First-principles data

CrInO3 (R3c, #161), element: Cr; r²SCAN+U (U by linear response); r2SCAN+U band gap (on-site term only, from r2SCAN linear response): 3.24 eV